First-principles data

When Al3Zr6CN2 (space group C2/m) is calculated with WC, the density of states within about 0.4 eV of the Fermi energy is 0.377 states/eV per atom.